With HSE03, we obtain for a 2D sheet of Sc2SeTe2 (parallel-stacked bilayer, Te on top of Sc) (remark: doubtful) an IP of 5.59 eV. Calculations on a 2D sheet of PtO2 with LDA yield an IP of 7.05 eV. Calculations on a 2D sheet of MoSTe (two stacked monolayers, same orientation, sulfur over hollow sites) with LDA (remark: doubtful) yield an IP of 3.57 eV. With HSE06@PBE, we obtain for a sheet of GeSe (two layers, parallel, Ge over Se) (remark: doubtful) an IP of 6.27 eV. With PBE+D3(BJ)+SOC, we obtain for a 2D sheet of Sb2Te3 an IP of 4.86 eV. Calculations on a 2D sheet of SnS2 (two monolayers stacked with a 180° twist, sulfur above tin) with r2SCAN+rVV10 yield an IP of 7.06 eV. Calculations on a sheet of WSeTe (two layers, turned 180°, Se over Te) with r²SCAN (remark: doubtful) yield an IP of 4.02 eV. With PBEsol, we obtain for a 2D sheet of CoCl2 an IP of 5.75 eV.